r2SCAN+rVV10 gives Ge3Ir2Te3 (R-3) a D_calc of 9.04 g cm⁻³, a decomposition energy (negative if stable) of 36 meV per atom and an atomization energy per atom of 4.72 eV atom⁻¹. DFT-PBEsol gives Sc7MoN8 (P4/mmm) a D_calc of 5.02 g cm⁻³, a decomposition energy (negative if stable) of 0 meV per atom and a density of states at the Fermi energy of 0.13 per eV per atom. r2SCAN+rVV10 predicts that HgSe2 (C2/c) has a D_calc of 7.22 g cm⁻³, an atomization energy per atom of 2.10 eV atom⁻¹ and a density of states at the Fermi energy of 0.031 per eV per atom. DFT-r2SCAN predicts that Na2HgSnS4 (I-4) has a D_calc of 3.80 g cm⁻³, a decomposition energy (negative if stable) of 36 meV per atom and an atomization energy per atom of 3.01 eV atom⁻¹. DFT-r2SCAN predicts that CoCuAl3 (P-3m1) has a D_calc of 4.87 g cm⁻³, a decomposition energy (negative if stable) of 6 meV per atom, an atomization energy per atom of 4.25 eV atom⁻¹ and a density of states at the Fermi energy of 0.23 per eV per atom. r2SCAN+rVV10 gives K2LiSbSe2S2 (Fmm2) a D_calc of 3.43 g cm⁻³ and an atomization energy per atom of 3.24 eV atom⁻¹. DFT-PBEsol predicts that Ni3InGa2 (P4/mmm) has a D_calc of 9.23 g cm⁻³ and a density of states at the Fermi energy of 0.39 per eV per atom. r2SCAN+rVV10 gives Sc2NbB4 (Imm2) a D_calc of 4.78 g cm⁻³, a decomposition energy (negative if stable) of 96 meV per atom, an atomization energy per atom of 6.51 eV atom⁻¹ and a density of states at the Fermi energy of 0.46 per eV per atom. DFT-r2SCAN predicts that ScMoC2 (R-3m) has a D_calc of 6.17 g cm⁻³, a decomposition energy (negative if stable) of 17 meV per atom, an atomization energy per atom of 6.67 eV atom⁻¹ and a density of states at the Fermi energy of 0.43 per eV per atom. r2SCAN+D4 predicts that C16H20B2N2 (P21/c) has a D_calc of 1.23 g cm⁻³ and a decomposition energy (negative if stable) of 304 meV per atom. DFT-r2SCAN predicts that Co8Sn (I4/mmm) has a D_calc of 9.19 g cm⁻³, a decomposition energy (negative if stable) of 96 meV per atom, an atomization energy per atom of 4.47 eV atom⁻¹ and a density of states at the Fermi energy of 0.53 per eV per atom. r2SCAN+rVV10 predicts that Rb3KLi2Y2(O2)F10 (C2/c) has a D_calc of 3.70 g cm⁻³, a decomposition energy (negative if stable) of 60 meV per atom and an atomization energy per atom of 4.81 eV atom⁻¹. r2SCAN+U gives YNi2InO7 (Imma) a D_calc of 6.29 g cm⁻³ and a decomposition energy (negative if stable) of 64 meV per atom. DFT-r2SCAN gives MgAl2SiAs4 (Pmc21) a D_calc of 3.64 g cm⁻³, a decomposition energy (negative if stable) of 9 meV per atom and an atomization energy per atom of 3.65 eV atom⁻¹. DFT-r2SCAN predicts that Ac2Ge2O7 (P21/c) has a D_calc of 7.25 g cm⁻³, a decomposition energy (negative if stable) of -28 meV per atom and an atomization energy per atom of 5.98 eV atom⁻¹. r2SCAN+rVV10 predicts that YWB4 (Pbam) has a D_calc of 8.29 g cm⁻³, a decomposition energy (negative if stable) of -44 meV per atom and an atomization energy per atom of 6.97 eV atom⁻¹. DFT-r2SCAN gives BeAl2HfN4 (Pc) a D_calc of 5.74 g cm⁻³, a decomposition energy (negative if stable) of 113 meV per atom and an atomization energy per atom of 6.07 eV atom⁻¹. DFT-r2SCAN gives Li6Mg2CdSi3Te12 (I-4) a D_calc of 4.06 g cm⁻³, a decomposition energy (negative if stable) of 2 meV per atom and an atomization energy per atom of 3.02 eV atom⁻¹. DFT-r2SCAN predicts that LaPa6TaO19 (P-6c2) (no spin) has a D_calc of 7.89 g cm⁻³ and an atomization energy per atom of 7.59 eV atom⁻¹. DFT-r2SCAN predicts that Ti2Nb5B (Cmcm) has a D_calc of 7.37 g cm⁻³, a decomposition energy (negative if stable) of 44 meV per atom, an atomization energy per atom of 6.15 eV atom⁻¹ and a density of states at the Fermi energy of 1.28 per eV per atom. DFT-r2SCAN predicts that Mg4PdCu (I422) has a D_calc of 4.05 g cm⁻³, a decomposition energy (negative if stable) of 8 meV per atom, an atomization energy per atom of 2.78 eV atom⁻¹ and a density of states at the Fermi energy of 0.41 per eV per atom. r2SCAN+rVV10 predicts that CsAuP (Cmce) has a D_calc of 6.64 g cm⁻³, a decomposition energy (negative if stable) of -34 meV per atom and an atomization energy per atom of 3.30 eV atom⁻¹. DFT-r2SCAN gives Li4Al2Ti5Nb4O25 (P1) (spin-unpolarized) a D_calc of 3.90 g cm⁻³ and an atomization energy per atom of 6.32 eV atom⁻¹. DFT-r2SCAN gives Gd5Ru2O12 (C2/m) a D_calc of 7.59 g cm⁻³, a decomposition energy (negative if stable) of -27 meV per atom and an atomization energy per atom of 6.44 eV atom⁻¹. Measurements on Mo2B (I4/mcm) find a density of 9.31 g/cm³ (X-ray density). DFT-r2SCAN predicts that tetragonal Mo2B (I4/mcm) has a D_calc of 9.24 g cm⁻³, a decomposition energy (negative if stable) of 21 meV per atom, an atomization energy per atom of 6.13 eV atom⁻¹ and a density of states at the Fermi energy of 0.66 per eV per atom. r2SCAN+rVV10 gives HgTaS2 (P-6m2) a D_calc of 8.62 g cm⁻³, a decomposition energy (negative if stable) of 34 meV per atom, an atomization energy per atom of 4.70 eV atom⁻¹ and a density of states at the Fermi energy of 0.48 per eV per atom. DFT-r2SCAN predicts that CdGaAsS (Pmn21) has a D_calc of 5.02 g cm⁻³, a decomposition energy (negative if stable) of 12 meV per atom and an atomization energy per atom of 3.05 eV atom⁻¹. DFT-r2SCAN gives CsAgCuTaTe4 (Ama2) a D_calc of 5.85 g cm⁻³ and a decomposition energy (negative if stable) of 0 meV per atom. DFT-r2SCAN predicts that Gd4Ti3O12 (P-1) has a D_calc of 7.31 g cm⁻³, a decomposition energy (negative if stable) of 32 meV per atom and an atomization energy per atom of 6.97 eV atom⁻¹. DFT-r2SCAN predicts that AlSnF5 (P21) has a D_calc of 4.27 g cm⁻³, a decomposition energy (negative if stable) of 15 meV per atom and an atomization energy per atom of 4.83 eV atom⁻¹. DFT-r2SCAN predicts that CaMg4O5 (R-3m) has a D_calc of 3.58 g cm⁻³, a decomposition energy (negative if stable) of 65 meV per atom and an atomization energy per atom of 5.28 eV atom⁻¹. DFT-r2SCAN predicts that ZnBe4Se5 (R3m) has a D_calc of 4.51 g cm⁻³, a decomposition energy (negative if stable) of 28 meV per atom and an atomization energy per atom of 3.82 eV atom⁻¹.